Computed values

- monoclinic InGaSnO5 (No. 10): r²SCAN+rVV10 bulk modulus K 160 GPa
- La17MnSn6O36 (P1): r2SCAN bulk modulus K 99 GPa
- Pb15CoTe24 (P1): r²SCAN+rVV10 bulk modulus K 29 GPa
- cubic perovskite BaMoO3 (No. 221): r²SCAN+rVV10 bulk modulus K 190 GPa
- rhombohedral La2C (No. 166): PBEsol bulk modulus K 37 GPa
- hexagonal BaYPd8B2 (No. 191): r2SCAN bulk modulus K 130 GPa
- Pt3Si2 (Cmcm): PBEsol bulk modulus K 223 GPa
- monoclinic Mg2HgZn2Se5 (No. 5): r²SCAN+rVV10 bulk modulus K 57 GPa
- orthorhombic MgZn2S3 (No. 43): r²SCAN+rVV10 bulk modulus K 74 GPa
- HfTiAs (I4/mmm): r2SCAN bulk modulus K 152 GPa
- monoclinic Sc5SiSe5 (No. 12): r2SCAN bulk modulus K 73 GPa
- monoclinic Ag2CdSiTeSe3 (No. 8): r²SCAN+rVV10 bulk modulus K 48 GPa
- Hg24Cd7MnSe32 (Cm): r²SCAN+rVV10 bulk modulus K 53 GPa
- cubic Cs2NaGdI6 (No. 225): r2SCAN bulk modulus K 14 GPa
- orthorhombic Ge4Se9 (No. 29): r²SCAN+D4 bulk modulus K 13 GPa
- hexagonal Tc3Ni (No. 194): r2SCAN bulk modulus K 307 GPa
- Zr9Mo4O3 (P63/mmc): r2SCAN bulk modulus K 165 GPa
- orthorhombic PbLa3Te2 (No. 71): r2SCAN bulk modulus K 53 GPa
- La4Pt3 (R-3c): r2SCAN bulk modulus K 61 GPa
- Ag(C4H6N2S)(NO3) (P-1): r²SCAN+rVV10 bulk modulus K 20 GPa
- Os3PtAl4 (Pmmm): r2SCAN bulk modulus K 244 GPa
- triclinic AgHf14ZrO32 (No. 1): r2SCAN bulk modulus K 201 GPa
- monoclinic MgNb18Ga11 (No. 5): r2SCAN bulk modulus K 172 GPa
- tetragonal AgGa5Se8 (No. 111): r²SCAN+rVV10 bulk modulus K 43 GPa
- rhombohedral Bi4Se2S (No. 166): r²SCAN+D4 bulk modulus K 34 GPa
- monoclinic Hg3O(AsO4) (No. 14): r2SCAN bulk modulus K 44 GPa
- orthorhombic Zn2BeO3 (No. 44): r²SCAN+rVV10 bulk modulus K 171 GPa
- tetragonal ScZr4N4 (No. 87): r2SCAN bulk modulus K 204 GPa
- orthorhombic Ge4AsTe5 (No. 71): r²SCAN+rVV10 bulk modulus K 57 GPa
- tetragonal CdBe4Te5 (No. 119): r2SCAN bulk modulus K 55 GPa
- orthorhombic Mo5Mn6Si8 (No. 62): r2SCAN bulk modulus K 169 GPa
- hexagonal SrPt5 (No. 191): r2SCAN bulk modulus K 176 GPa